Simulation summary

borophosphosilicate glass with three B and two P to 14 Si (modelled as Si28B6P4O75), one H2O molecule, at one cell's bottleneck, in a ring of 6 Si, 3 B, 1 P and 10 O atoms, centred 1.98 Å from the nearest atom of the undisturbed glass, closest contact H to O 1.77 Å by transition-state theory on r²SCAN+rVV10 (remark: not checked against measurements; the glass is a bond-switching model; uncertain by an order of magnitude or more; a real film may be far more permeable) -> log10 of the permeability in mol/(m s Pa) (that cell's, dilute gas, 200 °C) -17.0, log10 of the permeability in mol/(m s Pa) (that cell's, dilute gas, 400 °C) -16.4, log10 of the permeability in mol/(m s Pa) (that cell's, dilute gas, 900 °C) -15.8
normal-density amorphous SiO2 generated by bond switching, one triplet O2 molecule by transition-state theory on PBE0-D3(BJ) on r²SCAN+rVV10 geometries (remark: the same calculation in r2SCAN+rVV10 missed its lab check on average over such films; the glass is a bond-switching model; the search can miss sites where the gas takes an electron or reacts; uncertain by an order of magnitude or more; this model of silica is too open, and so too permeable) -> log10 of the permeability in mol/(m s Pa) (dilute gas, 25 °C, median over 5 cells) -27.0, log10 of the permeability in mol/(m s Pa) (dilute gas, 200 °C, median over 5 cells) -22.7, log10 of the permeability in mol/(m s Pa) (dilute gas, 400 °C, median over 5 cells) -20.5, log10 of the permeability in mol/(m s Pa) (dilute gas, 900 °C, median over 5 cells) -18.1
Si4O5N2 glass, one HCl molecule, diffusion bottleneck of a single cell, in an Si7N1O6 ring, centered 2.02 Å from the closest atom of the guest-free glass, closest contact d(H–O) = 2.05 Å by transition-state theory on r²SCAN+rVV10 (remark: not checked against measurements; a learned potential made the glass; for the intact gas, which may also react with the glass; uncertain by an order of magnitude or more; a real film may be far more permeable) -> log10 of the permeability in mol/(m s Pa) (that cell's, dilute gas, 25 °C) -65.0, log10 of the permeability in mol/(m s Pa) (that cell's, dilute gas, 200 °C) -46.8, log10 of the permeability in mol/(m s Pa) (that cell's, dilute gas, 400 °C) -37.6, log10 of the permeability in mol/(m s Pa) (that cell's, dilute gas, 900 °C) -28.1
organosilicate glass (SiCOH) with CH3/Si = 1/3 (Si30C10O55H30 model), one Xe atom, in the limiting constriction of one cell, whose centre lies 0.87 Å from the nearest atom of the undistorted network, shortest contact 2.77 Å for Xe···H by transition-state theory on r²SCAN+rVV10 (remark: not checked against measurements; the glass is a bond-switching model; uncertain by an order of magnitude or more; a real film may be far more permeable) -> log10 of the permeability in mol/(m s Pa) (that cell's, dilute gas, 25 °C) -29.4, log10 of the permeability in mol/(m s Pa) (that cell's, dilute gas, 200 °C) -23.8, log10 of the permeability in mol/(m s Pa) (that cell's, dilute gas, 400 °C) -20.9
organosilicate glass (SiCOH) with one methyl group to each Si (modelled as Si22C22O33H66), one N2 molecule, at one cell's bottleneck, centred 1.94 Å from the nearest atom of the undisturbed glass, closest contact N to H 2.44 Å by transition-state theory on r²SCAN+rVV10 (remark: not checked against measurements; the glass is a bond-switching model; what the saddle joins is unconfirmed; a lower path may be missing; the top is approximate, as no saddle converged; uncertain by an order of magnitude or more; a real film may be far more permeable) -> log10 of the permeability in mol/(m s Pa) (that cell's, dilute gas, 25 °C) -18.6, log10 of the permeability in mol/(m s Pa) (that cell's, dilute gas, 200 °C) -17.1, log10 of the permeability in mol/(m s Pa) (that cell's, dilute gas, 400 °C) -16.2
amorphous SiOCN with 11% H (modelled as Si40O40N18C10H14), one NO molecule by transition-state theory on PBE0-D3(BJ) on r²SCAN+rVV10 geometries (remark: not checked against measurements; the glass is a bond-switching model; the search can miss sites where the gas takes an electron or reacts; may hold only below about 10^5 Pa; uncertain by an order of magnitude or more; a real film may be far more permeable; in some cells the top is approximate, as no saddle converged, or the gas only turns or shifts at the saddle) -> log10 of the permeability in mol/(m s Pa) (dilute gas, 25 °C, median over 5 cells) -25.2
7 at.% F-doped silica glass (SiOF) modeled as Si36F8O68, one triplet O2 molecule by transition-state theory on PBE0-D3(BJ) on r²SCAN+rVV10 geometries (remark: not checked against measurements; the glass is a bond-switching model; the search can miss sites where the gas takes an electron or reacts; uncertain by an order of magnitude or more; a real film may be far more permeable; in some cells the top is approximate, as no saddle converged) -> log10 of the permeability in mol/(m s Pa) (dilute gas, 25 °C, median over 5 cells) -24.0, log10 of the permeability in mol/(m s Pa) (dilute gas, 200 °C, median over 5 cells) -20.7, log10 of the permeability in mol/(m s Pa) (dilute gas, 400 °C, median over 5 cells) -18.9, log10 of the permeability in mol/(m s Pa) (dilute gas, 900 °C, median over 5 cells) -17.0
phosphosilicate glass with one P to eight Si (modelled as Si32P4O74), one Xe atom by transition-state theory on r²SCAN+rVV10 (remark: not checked against measurements; the glass is a bond-switching model; uncertain by an order of magnitude or more; a real film may be far more permeable; in some cells the gas only turns or shifts at the saddle, or counted from a lower form of the glass) -> log10 of the permeability in mol/(m s Pa) (dilute gas, 25 °C, median over 5 cells) -53.9, log10 of the permeability in mol/(m s Pa) (dilute gas, 200 °C, median over 5 cells) -39.4, log10 of the permeability in mol/(m s Pa) (dilute gas, 400 °C, median over 5 cells) -32.0, log10 of the permeability in mol/(m s Pa) (dilute gas, 900 °C, median over 5 cells) -24.5
porous carbon-doped oxide (SiCOH) with a methyl-to-silicon ratio of 2:3 (Si27C18O45H54 supercell), one H2 molecule by transition-state theory on r²SCAN+rVV10 (remark: not checked against measurements; the glass is a bond-switching model; may be far too high, as there is hardly a barrier; uncertain by an order of magnitude or more; a real film may be far more permeable; in some cells a lower path may be missing, or the gas only turns or shifts at the saddle, or the top is approximate, as no saddle converged, or one of the path's saddles is unconfirmed, so the barrier may be too low) -> log10 of the permeability in mol/(m s Pa) (dilute gas, 25 °C, median over 5 cells) -11.4, log10 of the permeability in mol/(m s Pa) (dilute gas, 200 °C, median over 5 cells) -11.3, log10 of the permeability in mol/(m s Pa) (dilute gas, 400 °C, median over 5 cells) -11.2
Si3N4 glass, one Kr atom by transition-state theory on r²SCAN+rVV10 (remark: not checked against measurements; a learned potential made the glass; uncertain by an order of magnitude or more; a real film may be far more permeable; in some cells a lower path may be missing) -> log10 of the permeability in mol/(m s Pa) (dilute gas, 25 °C, median over 5 cells) -167.6, log10 of the permeability in mol/(m s Pa) (dilute gas, 200 °C, median over 5 cells) -111.1, log10 of the permeability in mol/(m s Pa) (dilute gas, 400 °C, median over 5 cells) -82.5, log10 of the permeability in mol/(m s Pa) (dilute gas, 900 °C, median over 5 cells) -53.7
amorphous Si:H at 10 at.% H concentration (cell composition H12Si108), one NH3 molecule, bottleneck of one cell, d(center–nearest atom) = 1.72 Å in the unperturbed host, guest–host d_min = 1.70 Å for H···H by transition-state theory on r²SCAN+rVV10 (remark: not checked against measurements; a learned potential made the glass; may hold only below about 10^-5 Pa; for the intact gas, which may also react with the glass; what the saddle joins is unconfirmed; a lower path may be missing; the top is approximate, as no saddle converged; uncertain by an order of magnitude or more; a real film may be far more permeable) -> log10 of the permeability in mol/(m s Pa) (that cell's, dilute gas, 25 °C) -43.0
MgSiO3 glass, one H2 molecule by transition-state theory on PBE0-D3(BJ) on r²SCAN+rVV10 geometries (remark: not checked against measurements; a learned potential made the glass; uncertain by an order of magnitude or more; a real film may be far more permeable; in some cells counted from a lower form of the glass, or a lower path may be missing) -> log10 of the permeability in mol/(m s Pa) (dilute gas, 25 °C, median over 5 cells) -35.9, log10 of the permeability in mol/(m s Pa) (dilute gas, 200 °C, median over 5 cells) -27.6, log10 of the permeability in mol/(m s Pa) (dilute gas, 400 °C, median over 5 cells) -23.4, log10 of the permeability in mol/(m s Pa) (dilute gas, 900 °C, median over 5 cells) -19.1